Computed values

formula & symmetry & case & theory & remark & result \\
\hline
SnBiSbTe$_4$ & - & two-dimensional crystal, +3% in-plane uniaxial strain perpendicular to the shortest lattice vector, other dimensions fixed & PBE & - & IP 5.09 eV \\
La$_2$PbS$_4$ & I$\bar{4}$2d & - & PBE & - & m$_e$* 0.57 m₀ \\
Ti$_3$CoSi$_8$ & Pm$\bar{3}$m & - & revPBE & - & density of states within about 0.4 eV of the Fermi energy 0.652 states/eV per atom \\
rhodochrosite (MnCO3) & R-3c & spins alternating (0001) planes & PBEsol+U & doubtful: it includes the strain energy of another functional's geometry & energy relative to the FM-initialized state -22.65 meV per Mn atom \\